* ordered K0.5Na1.5O (Imma): PBEsol+D3 (remark: doubtful: it includes the strain energy of another functional's geometry) energy relative to the composition-weighted average of K2O and Na2O in their P42/mnm forms 20.94 meV/atom